{"compound": "YCo2Ga", "space_group": "Fm-3m", "method": "DFT (r2SCAN)", "maximum magnetic moment on an individual atom [μ_B]": 1.38, "volume magnetization μ0M [T]": 0.00, "spin polarization ratio at the Fermi energy (absolute value) [%]": 0.00, "energetic preference for ferromagnetism over the lowest-lying alternative ordering [meV per magnetic atom]": -117.9}
{"compound": "PtRuO₄ (platinum ruthenium oxide)", "space_group": "Cmmm, No. 65", "method": "DFT (r2SCAN)", "maximum magnetic moment on an individual atom [μ_B]": 0.93, "volume magnetization μ0M [T]": 0.00, "spin polarization ratio at the Fermi energy (absolute value) [%]": 0.00, "energetic preference for ferromagnetism over the lowest-lying alternative ordering [meV per magnetic atom]": -84}
{"compound": "NaFe16Ge7O32", "space_group": "R3m", "method": "r²SCAN+U", "maximum magnetic moment on an individual atom [μ_B]": 3.80, "volume magnetization μ0M [T]": 0.00, "energetic preference for ferromagnetism over the lowest-lying alternative ordering [meV per magnetic atom]": -19}
{"compound": "Pb₃BiTe₄ (lead bismuth telluride)", "space_group": "Pm-3m, No. 221", "method": "DFT (r2SCAN)", "remark": "the magnetic order is undecided", "maximum magnetic moment on an individual atom [μ_B]": 0.06, "volume magnetization μ0M [T]": 0.00, "spin polarization ratio at the Fermi energy (absolute value) [%]": 4, "energetic preference for ferromagnetism over the lowest-lying alternative ordering [meV per magnetic atom]": 0.0}
{"compound": "Ni₇Pt₄Te (nickel platinum telluride)", "space_group": "Immm, No. 71", "method": "DFT (r2SCAN)", "remark": "the magnetic order is undecided", "maximum magnetic moment on an individual atom [μ_B]": 1.00, "volume magnetization μ0M [T]": 0.47, "spin polarization ratio at the Fermi energy (absolute value) [%]": 66, "energetic preference for ferromagnetism over the lowest-lying alternative ordering [meV per magnetic atom]": 0.0}
{"compound": "CsV₄C₄ (cesium vanadium carbide)", "space_group": "Cmmm, No. 65", "method": "DFT (r2SCAN)", "remark": "the magnetic order is undecided", "maximum magnetic moment on an individual atom [μ_B]": 0.40, "volume magnetization μ0M [T]": 0.14, "spin polarization ratio at the Fermi energy (absolute value) [%]": 21, "energetic preference for ferromagnetism over the lowest-lying alternative ordering [meV per magnetic atom]": 6}
{"compound": "Al₂₄SnGe₄TcO₄₈", "space_group": "C2/m, No. 12", "method": "DFT (r2SCAN)", "remark": "the magnetic order is undecided", "maximum magnetic moment on an individual atom [μ_B]": 1.68, "volume magnetization μ0M [T]": 0.04, "energetic preference for ferromagnetism over the lowest-lying alternative ordering [meV per magnetic atom]": 0.0}
{"compound": "Hf-Re-Co compound Hf₂ReCo", "space_group": "Fm-3m, No. 225", "method": "DFT (r2SCAN)", "maximum magnetic moment on an individual atom [μ_B]": 1.29, "volume magnetization μ0M [T]": 0.00, "spin polarization ratio at the Fermi energy (absolute value) [%]": 0.00, "energetic preference for ferromagnetism over the lowest-lying alternative ordering [meV per magnetic atom]": -55.7}
{"compound": "In7Ga16ReN24", "space_group": "Pm", "method": "hybrid DFT (HSE06)", "remark": "the magnetic order is undecided", "maximum magnetic moment on an individual atom [μ_B]": 0.12, "volume magnetization μ0M [T]": 0.00}
{"compound": "NaMn3Ir2As", "space_group": "P4/nmm", "method": "DFT (r2SCAN)", "maximum magnetic moment on an individual atom [μ_B]": 3.61, "volume magnetization μ0M [T]": 0.00, "spin polarization ratio at the Fermi energy (absolute value) [%]": 0.00, "energetic preference for ferromagnetism over the lowest-lying alternative ordering [meV per magnetic atom]": -277}
{"compound": "HfTi2TaVC5", "space_group": "Cm", "method": "DFT (r2SCAN)", "remark": "the magnetic order is undecided", "maximum magnetic moment on an individual atom [μ_B]": 0.30, "volume magnetization μ0M [T]": 0.00, "spin polarization ratio at the Fermi energy (absolute value) [%]": 0.00, "energetic preference for ferromagnetism over the lowest-lying alternative ordering [meV per magnetic atom]": -1}
{"compound": "Hf-Mn-Ir compound Hf₂MnIr", "space_group": "Amm2, No. 38", "method": "DFT (r2SCAN)", "maximum magnetic moment on an individual atom [μ_B]": 3.40, "volume magnetization μ0M [T]": 0.48, "spin polarization ratio at the Fermi energy (absolute value) [%]": 8, "energetic preference for ferromagnetism over the lowest-lying alternative ordering [meV per magnetic atom]": 21}
{"compound": "GdLu7Mo12O48", "space_group": "P1", "method": "DFT (r2SCAN)", "remark": "the magnetic order is undecided", "maximum magnetic moment on an individual atom [μ_B]": 6.88, "volume magnetization μ0M [T]": 0.09, "energetic preference for ferromagnetism over the lowest-lying alternative ordering [meV per magnetic atom]": 0.0}
{"compound": "Nb-Fe-Al compound Nb₂Fe₃Al", "space_group": "P6₃/mmc, No. 194", "method": "DFT (r2SCAN)", "maximum magnetic moment on an individual atom [μ_B]": 2.29, "volume magnetization μ0M [T]": 0.00, "spin polarization ratio at the Fermi energy (absolute value) [%]": 0.00, "energetic preference for ferromagnetism over the lowest-lying alternative ordering [meV per magnetic atom]": -31}
{"compound": "MnCo7", "space_group": "Fm-3m", "method": "DFT (r2SCAN)", "maximum magnetic moment on an individual atom [μ_B]": 3.31, "volume magnetization μ0M [T]": 2.07, "spin polarization ratio at the Fermi energy (absolute value) [%]": 57, "energetic preference for ferromagnetism over the lowest-lying alternative ordering [meV per magnetic atom]": 123}
{"compound": "orthorhombic Fe₂W₃O₁₂", "method": "r²SCAN+U", "maximum magnetic moment on an individual atom [μ_B]": 4.05, "volume magnetization μ0M [T]": 0.00, "energetic preference for ferromagnetism over the lowest-lying alternative ordering [meV per magnetic atom]": -5}
{"compound": "YGaTe (yttrium gallium telluride)", "space_group": "P4/nmm, No. 129", "method": "r²SCAN+rVV10", "maximum magnetic moment on an individual atom [μ_B]": 0.17, "volume magnetization μ0M [T]": 0.00, "spin polarization ratio at the Fermi energy (absolute value) [%]": 0.00, "energetic preference for ferromagnetism over the lowest-lying alternative ordering [meV per magnetic atom]": -27}
{"compound": "Cs₃VMo₂(SO₄)₆", "space_group": "P-3, No. 147", "method": "PBE0", "remark": "the magnetic order is undecided", "maximum magnetic moment on an individual atom [μ_B]": 1.75, "volume magnetization μ0M [T]": 0.16, "energetic preference for ferromagnetism over the lowest-lying alternative ordering [meV per magnetic atom]": 0.0}
{"compound": "La3IrO7", "space_group": "Cmcm", "method": "DFT (r2SCAN)", "maximum magnetic moment on an individual atom [μ_B]": 0.82, "volume magnetization μ0M [T]": 0.00, "energetic preference for ferromagnetism over the lowest-lying alternative ordering [meV per magnetic atom]": -20}
{"compound": "Gd₆MnO₁₂ (gadolinium manganese oxide)", "space_group": "R-3, No. 148", "method": "DFT (r2SCAN)", "maximum magnetic moment on an individual atom [μ_B]": 6.79, "volume magnetization μ0M [T]": 1.94, "spin polarization ratio at the Fermi energy (absolute value) [%]": 100, "energetic preference for ferromagnetism over the lowest-lying alternative ordering [meV per magnetic atom]": 10.4}
{"compound": "MnV₂Te₃ (manganese vanadium telluride)", "space_group": "P6₃/mcm, No. 193", "method": "DFT (r2SCAN)", "maximum magnetic moment on an individual atom [μ_B]": 4.38, "volume magnetization μ0M [T]": 0.00, "energetic preference for ferromagnetism over the lowest-lying alternative ordering [meV per magnetic atom]": -117}
{"compound": "MnSi2", "space_group": "P6222", "method": "DFT (r2SCAN)", "remark": "the magnetic order is undecided", "maximum magnetic moment on an individual atom [μ_B]": 1.17, "volume magnetization μ0M [T]": 0.34, "spin polarization ratio at the Fermi energy (absolute value) [%]": 100, "energetic preference for ferromagnetism over the lowest-lying alternative ordering [meV per magnetic atom]": 1}
{"compound": "CaHf2Be3", "space_group": "R-3m", "method": "DFT (r2SCAN)", "maximum magnetic moment on an individual atom [μ_B]": 0.16, "volume magnetization μ0M [T]": 0.00, "spin polarization ratio at the Fermi energy (absolute value) [%]": 0.00}
{"compound": "GdZr₆VO₁₆ (gadolinium zirconium vanadium oxide)", "space_group": "P1, No. 1", "method": "DFT (r2SCAN)", "remark": "the magnetic order is undecided", "maximum magnetic moment on an individual atom [μ_B]": 6.86, "volume magnetization μ0M [T]": 0.29, "energetic preference for ferromagnetism over the lowest-lying alternative ordering [meV per magnetic atom]": 0.0}